First-principles data

When a vacancy–lithium defect pair (Va_Si–Li_i) in diamond cubic silicon (total magnetic moment 2 μB for q = +1 and 3 μB for q = 0) is calculated with HISS (remark: the spin is unsure; such values missed their lab check), the vertical emission energy if radiative (electron capture at charge +1) is 0.93 eV, the vertical photoionization energy (electron release from charge 0) is 1.26 eV, the vertical emission energy if radiative (hole capture at charge 0) is 0.16 eV and the vertical photoionization energy (hole release from charge +1) is 0.48 eV. We ran ωB97X-D3(BJ) on gaseous V(O)H3⁺ (doublet, rearranged, cation of: trihydridooxovanadium) (remark: lacks the spin-orbit correction) and found that its Hirshfeld charge on the V atom is 0.87 e, its Hirshfeld charge on the O atom is -0.29 e, its least positive Hirshfeld charge on one H atom is 0.10 e, its most positive Hirshfeld charge on one H atom is 0.23 e, its Hirshfeld spin population on the V atom is 0.94 and its Hirshfeld spin population on the O atom is 0.04.